DFT results

tricopper silicide (0001) in P6₃/mmc, No. 194, 4.1 Å film / PBEsol+D3(BJ)-ATM (remark: doubtful) / N(E) within ~0.2 eV of EF 0.454 states/eV per atom
Hf₆Sb₂As in P6̄2m, No. 189 / DFT-r2SCAN / N(E) within ~0.2 eV of EF 0.739 states/eV per atom
CaRh₂Si₂ in I4/mmm, No. 139 / DFT-r2SCAN / N(E) within ~0.2 eV of EF 0.295 states/eV per atom
Rb2AcOsO6 in Fm-3m, (110) surface, 9.2 Å film / DFT-HSE06 / N(E) within ~0.2 eV of EF 0.319 states/eV per atom
SrCo2GeP in I4mm, (100) surface, 7.5 Å film / DFT-r2SCAN / N(E) within ~0.2 eV of EF 0.642 states/eV per atom
Pt₈Ge (100) in I4/mmm, No. 139, 4.1 Å film / DFT-PBEsol / N(E) within ~0.2 eV of EF 2.055 states/eV per atom
Ti₂MoPd in Fm3̄m, No. 225 / DFT-HSE06 / N(E) within ~0.2 eV of EF 0.318 states/eV per atom / mean Fermi velocity ⟨vF⟩ 4.379 10⁵ m/s
WMoC (100) in Pca2₁, No. 29, 12.1 Å film / BLYP / N(E) within ~0.2 eV of EF 0.601 states/eV per atom
Ta₅W₄Zn in P4/mmm, No. 123 / vdW-DF3-opt2 / N(E) within ~0.2 eV of EF 0.694 states/eV per atom
Mo₂GaC, (101̄0)-cut slab, about 8 Å thick, with Sn for the outermost Ga / DFT-PBEsol / N(E) within ~0.2 eV of EF 0.679 states/eV per atom
Ag₈Ge (100) in I4/mmm, No. 139, 17.2 Å film / DFT-PBEsol / N(E) within ~0.2 eV of EF 0.297 states/eV per atom
Ca3Mg2Al, (110) film, about 11 Å thick, with La for the outermost Ca / DFT-r2SCAN / N(E) within ~0.2 eV of EF 0.819 states/eV per atom